DFT results

| formula | space group | functional | result |
|---|---|---|---|
| NiRu4Al5 | P4/mmm | r2SCAN meta-GGA | Ni 3d PDOS at E_F (states/eV/Ni atom) 0.41; Ru 4d PDOS at E_F (states/eV/Ru atom) 1.24; Al 3p PDOS at E_F (states/eV/Al atom) 0.16 |
| Y6Rh5Cu | Cmmm | r2SCAN meta-GGA | Y 4d PDOS at E_F (states/eV/Y atom) 0.43; Rh 4d PDOS at E_F (states/eV/Rh atom) 0.45; Cu 3d PDOS at E_F (states/eV/Cu atom) 0.11 |
| Zr6N | P-31m | r2SCAN meta-GGA | Zr 4d PDOS at E_F (states/eV/Zr atom) 0.87; N 2p PDOS at E_F (states/eV/N atom) 0.065 |
| Zr6PtAl2 | P-62m | r2SCAN meta-GGA | Zr 4d PDOS at E_F (states/eV/Zr atom) 1.10; Pt 5d PDOS at E_F (states/eV/Pt atom) 0.17; Al 3p PDOS at E_F (states/eV/Al atom) 0.35 |
| Ba2Mg4GeSi3 | P-4m2 | r2SCAN meta-GGA | Ba 5d PDOS at E_F (states/eV/Ba atom) 0.14; Ge 4s PDOS at E_F (states/eV/Ge atom) 0.048; Ge 4p PDOS at E_F (states/eV/Ge atom) 0.46; Si 3p PDOS at E_F (states/eV/Si atom) 0.46 |
| Ca2Ag4ZnAl3 | P-4m2 | r2SCAN meta-GGA | Ca 3d PDOS at E_F (states/eV/Ca atom) 0.59; Ag 4d PDOS at E_F (states/eV/Ag atom) 0.072; Zn 3d PDOS at E_F (states/eV/Zn atom) 0.008; Al 3p PDOS at E_F (states/eV/Al atom) 0.80 |
| Y3Ni4Zn7 | C2/m | r2SCAN meta-GGA | Y 4d PDOS at E_F (states/eV/Y atom) 0.79; Ni 3d PDOS at E_F (states/eV/Ni atom) 0.47; Zn 3d PDOS at E_F (states/eV/Zn atom) 0.009 |
| SrAu3Zn2 | Cmcm | r2SCAN meta-GGA | Sr 4d PDOS at E_F (states/eV/Sr atom) 0.45; Au 5d PDOS at E_F (states/eV/Au atom) 0.048; Zn 3d PDOS at E_F (states/eV/Zn atom) 0.006 |